DFT results

With r2SCAN+rVV10//rev-vdW-DF2, we obtain for the cleavage of N2O* into NO* and N* on the (111) face of iridium predosed with 2.5 Me-amd per square nanometre (1.61 nm² cell, Me-amd: N,N'-dimethylacetamidinate) (remark: the same calculation in rev-vdW-DF2 missed its lab check on clean surfaces' barriers; the barrier may be too high, as the path starts above the reactants' lowest state; the clean surface's cell may differ in width) a ΔEa,app (covered − clean), with gas-phase reference states of -0.21 eV.
Calculations on the reaction Rh(CH2CHCHCH2)(Cp)* → Rh(CH2CHCHCH)(Cp)* + H* on Rh(111) precovered with 1.9 (Cp) per nm² (slab cell with a surface area of 1.57 nm²) with harmonic transition-state theory on r2SCAN+rVV10//rev-vdW-DF2 (remark: the same calculation in rev-vdW-DF2 missed its lab check on clean surfaces' barriers; an adsorbate's ring lies on the surface, and has nearly left its metal; an adsorbed state may be short-lived; the slab's lower magnetic state isn't used; may be too fast, as any rise to the separated fragments isn't counted) yield a lg(k_fwd/s⁻¹) at 200 °C of 8.9, a lg(k_fwd/s⁻¹) at 300 °C of 9.6 and a lg(k_fwd/s⁻¹) at 400 °C of 10.1.
Calculations on iridium diffusing by the vacancy mechanism in RuTi (space group Pm-3m) (substitutional on the Ru site, paired with V_Ru) with RPBE on r2SCAN geometries (remark: not checked against measurements; an upper bound; activation energies built on it missed their lab check) yield a migration barrier in all three dimensions of 4.36 eV and a maximum saddle-point energy of the dopant-moving jumps, with the lowest dopant–vacancy pair as zero of 3.72 eV.
Calculations on oxygen interstitial in the subsurface region of ScSi(010) (Sc-terminated) (axes c < a < b, the most weakly bound atom of an adsorbed layer of 5.2 O atoms/nm² (3 per cell), with the others left on the surface, most stable site up to 2.15 Å deep) with BEEF-vdW on rescaled rev-vdW-DF2 geometries (remark: the same calculation in rev-vdW-DF2 missed its lab check on pure metals) yield an energy relative to adsorbed O of 0.50 eV.
Calculations on an O atom (bonded to 3 In at 2.05 to 2.14 Å) in amorphous-phase In2O3 (pristine structure from quench run 6) with HSE06 on r2SCAN geometries (remark: such values missed their lab check; a learned potential made the glass) yield a C_Q(¹⁷O) of 4.42 MHz.
With r2SCAN ΔSCF on r2SCAN+rVV10 geometries, we obtain for a surface O atom (bonded to Si, and to Al of the adsorbate; 0.3 Å below the adsorbate-free surface's top heavy atom) beside the adsorbed product of the step O-AlMe2* + N2O → O-AlMe(OMe)* + N2 (earlier: AlMe3 monomer binds at O-H and loses Me as CH4) on α-cristobalite SiO2(101) with 4.9 Q³ silanols/nm² (areal coverage of 0.61 per square nanometer) (remark: its lab check passed, but had no case like this; the product may have lower forms) a BE(O 1s) relative to E_vac of the surface prior to adsorption (single-line experimental calibration) of 536.79 eV, an oxygen 1s core-electron binding energy shift (ΔCEBE) from the same level in the substrate of -1.18 eV, an initial-state O 1s chemical shift referenced to the substrate signal of -1.12 eV and a core-hole screening contribution to the O 1s BE shift relative to the substrate signal of -0.06 eV.
With DD-PBE0 on HSE06 geometries, we obtain for the Vac_O–N_O complex in ordered Hf0.5Zr0.5O2 (space group Pc) (polar orthorhombic phase, Hf and Zr in alternate (001) planes, charge 0, spin 1/2, on the O site with 1 Hf and 2 Zr at a mean 2.11 Å and the O site with 2 Hf and 2 Zr at a mean 2.19 Å, about C1 symmetry, nucleus: Hf with 6 O at 2.06 to 2.27 Å and 1 N at 2.15 Å, 6.39 Å from the atom with the most spin) a Voronoi atomic spin population ρ of 0.010 electrons.
With DD-r2SCAN, we obtain for Au_Al in wurtzite AlN (total magnetic moment 2 μB for q = +2 and 3 μB for q = +1) (remark: such barriers missed their lab check, and real ones can be far lower) a hole capture barrier Eb (classical, CCD, initial charge state q = +1) of 0.03 eV and a Marcus barrier for hole capture in charge state +1 of 0.05 eV.
Calculations on Al_Si in 4H-SiC (4H polytype, charge -1, C3v symmetry, atom: the defect's Al, with 4 C as neighbours) with PBEsol at r2SCAN's lattice yield an ωE (stiffest axis, all other atoms clamped) of 443 cm-1.
With r2SCAN-D4//PBE0-D3(BJ), we obtain for the gas-phase reaction CH3CH2NCH2 → CH2NCH2 + CH3 (remark: not checked against measurements) a ΔHr(T = 298 K) of 281.6 kJ/mol.
With r2SCAN, we obtain for Mn_Sc in ordered Sc0.125Al0.875N (space group Cm) (chemically ordered alloy) a number of unpaired electrons in the +2 charge state of 2, a number of unpaired electrons in the +1 charge state of 3, a number of unpaired electrons in the 0 charge state of 4, a number of unpaired electrons in the -1 charge state of 5, a m_loc(Mn), q = +2, PAW-sphere projection of 1.97 μB and a m_loc(Mn), q = +1, PAW-sphere projection of 2.77 μB.
With r2SCAN+rVV10, we obtain for the reaction PH3(g) → PH2* + H* (dissociative adsorption; PH2 goes to the In atom and H to the As atom) at two bonded surface atoms (bare In and bare As) on clean GaAs (110) (in-plane supercell area 1.35 nm²) a QTAIM (Bader) charge of the reacting As atom at the transition state of -0.64 e, a QTAIM (Bader) charge of the reacting In atom at the transition state of 0.82 e, a QTAIM (Bader) charge of the reacting P atom at the transition state of 0.80 e and a QTAIM (Bader) charge of the reacting H atom at the transition state of 0.02 e.
With PBEsol on rescaled r2SCAN geometries, we obtain for a free-standing 1.17 nm diameter [2-1-10] nanowire of VSi2 (space group P6222) (39 atoms per repeat, as V13Si26) (remark: partly reconstructed from the ideal cut) a density of states at the Fermi level of 0.559 states/(eV atom).
Calculations on the reaction Si-C + HCl → Si-Cl + H-C of one molecule with one Si-C bond in amorphous silicon oxycarbide with 9% C and no H (modelled as Si42C10O64) (lowest found in a search over such bonds) with rev-vdW-DF2 on r2SCAN+rVV10 geometries (remark: the same calculation in r2SCAN+rVV10 missed its lab check on reaction energies; the glass is a bond-switching model) yield an E(product) − E(empty glass) − E(free molecule) of -1.69 eV.
With DD-PBE0 on HSE06 geometries, we obtain for the Se_Si–Ge_Si complex in diamond cubic Si (space group Fd-3m) (charge +1, spin 1/2, about C3v symmetry, nucleus: Si with 4 Si at 2.36 Å, 8.13 Å from the atom with the most spin, mean of 6 alike) (remark: probably depends on the cell's size; the isotropic part lacks core polarization) a Fermi-contact hyperfine coupling a for silicon-29 of -12.8 MHz and a ²⁹Si dipolar hyperfine coupling T (A∥ = a_iso + 2T) of -0.35 MHz.
Calculations on the reaction Hf(NH3)Cl3* → HfCl3* + NH3* on Hf/N-terminated HfN(100) with rev-vdW-DF2 (remark: this method missed its lab check) yield a reaction barrier measured from the adsorbed reactant of 0.55 eV.